First-principles data

Q: What does r2SCAN+rVV10 give for a surface O atom (bonded to 2 H and Hf; donating an H bond to Cl, donating an H bond to O; 2.8 Å below the adsorbate-free surface's top heavy atom) beside intact adsorbed TiCl4 on amorphous HfO₂ surface with OH at an areal density of 6.7 nm⁻² (coverage 0.84 × 10¹⁴ cm⁻²) (remark: one small patch, and a learned potential made the glass; a bond of the surface opens)?
A: The shortest bond length O-H is 0.98 Å, the longest bond length O-H is 0.99 Å, the bond length O-Hf is 2.27 Å, the hydrogen-bond length from H to its acceptor (donated to O) is 1.79 Å and the hydrogen-bond length from H to its acceptor (donated to Cl) is 2.15 Å.